DFT (LDA) run on Nb2AsP [Imm2], (010)-oriented surface, slab thickness = 6.8 Å finished: average DOS within approximately ±0.2 eV of the Fermi level = 0.587 states/eV per atom
BLYP run on Pb2HfTiO6 [Pmm2], Cl substituting for O (next to 1 Hf and 1 Ti), 16.7% Cl (remark: doubtful) finished: M_tot per cell = 0.944 Bohr magnetons, maximum atom-resolved spin moment = 0.642 Bohr magnetons
PBE+D3(BJ) run on WMo3S8 [Pmm2], neutral Mo vacancy (site 2 of 3), 24-atom cell, from the pure elements finished: defect formation enthalpy ΔH_f = 6.92 eV
DFT (PBEsol) run on LaRh2B2C [I4/mmm], (100)-oriented surface, slab thickness = 7.7 Å finished: average DOS within approximately ±0.2 eV of the Fermi level = 0.361 states/eV per atom
DFT (PBEsol) run on Si5GeN8 [Cc], O substituting for N (site 8 of 8), 1 in 16 finished: substitution energy = 0.98 eV
PBE+D3(BJ) run on HfPt3Se8 [P2/m], sheet, 2-layer-thick film finished: cleavage energy E_cl = 0.43 J/m^2
PBE+D3(BJ) run on WMo2ReSe8 [Pmm2], neutral vacant selenium site (next to 1 Mo and 2 W), 24-atom supercell finished: average nearest-neighbor outward relaxation at the defect site = -0.064 Å, largest displacement magnitude among host-lattice atoms = 0.092 Å
HSEsol run on NaCl finished: computed band-gap energy = 6.40 eV [experiment: band gap 8.5 eV (NaCl type)]
revPBE run on HfTa2O6 [I4/mmm] (remark: doubtful: it includes the strain energy of another functional's geometry) finished: enthalpy of formation = -2.50 eV per atom
DFT (r2SCAN) run on Sn3SeTe2 [P-3m1], (10-10) surface, 7.6 Å film (remark: doubtful: it includes the strain energy of another functional's geometry) finished: γ_surf = 0.23 J/m^2
optB88-vdW run on MnS [R-3m], Fe substituting for Mn, 1 in 14 (remark: doubtful: it includes the strain energy of another functional's geometry) finished: substitution energy = 1.03 eV
DFT (PBEsol) run on Na2CdSnS4 [I-42m], (001)-oriented surface, slab thickness = 16.4 Å finished: valence band maximum below the vacuum level = 6.21 eV
MACE-MPA-0 (machine-learned potential) run on GaSc2AlO6 [R3] finished: atomic volume = 10.5 A^3/atom
DFT (PBE) run on CdZnSe2 [P3m1], (11-20) surface, 4.2 Å film finished: nearest-neighbor distance averaged over all atoms = 2.452 Å, separation of the film's two opposite outermost atomic planes = 2.705 Å, minimum distance between any two atoms = 2.402 Å
DFT (PBE) run on RuIr6 [C2/m], (100)-oriented surface, slab thickness = 4.2 Å finished: average DOS within approximately ±0.2 eV of the Fermi level = 1.665 states/eV per atom
DFT (PBEsol) run on AgCuAl2 [P-6m2], (11-20) surface, 5.7 Å film finished: WF = 4.26 eV
DFT (LDA) run on Ge2N2O [Cmc21], (010) surface, 8.7 Å film (remark: doubtful: it includes the strain energy of another functional's geometry) finished: γ_surf = 1.75 J/m^2
r2SCAN+D3(BJ) run on SnZnSe2 [R3m], sheet, 1 layer finished: average electron effective mass = 0.44 m_0
DFT (PBEsol) run on Be3ZnO4 [Amm2] finished: a-axis length = 2.781 Å, length of lattice vector b = 6.724 Å, lattice parameter c = 7.198 Å, ρ_calc = 3.859 g/cc, nearest-neighbor distance averaged over all atoms = 1.660 Å, minimum distance between any two atoms = 1.587 Å
DFT (PBEsol) run on HfTa2C3 [P-3m1], (10-10)-oriented surface, slab thickness = 8.3 Å finished: γ_surf = 4.05 J/m^2
PBEsol+D3(BJ) run on CuPt-ordered Ga2PAs, (11-20)-oriented surface, slab thickness = 9.8 Å (remark: doubtful: it includes the strain energy of another functional's geometry) finished: γ_surf = 1.09 J/m^2
DFT (PBEsol) run on MoPt2-type VNi2, (001)-oriented surface, slab thickness = 11.3 Å finished: γ_surf = 3.08 J/m^2
DFT (LDA) run on Ni3Al4 [C2/m] finished: average DOS within approximately ±0.2 eV of the Fermi level = 0.487 states/eV per atom
HSE06@PBE run on BaSrF4 [R-3m], (11-20) surface, 6.4 Å film finished: computed band-gap energy = 7.16 eV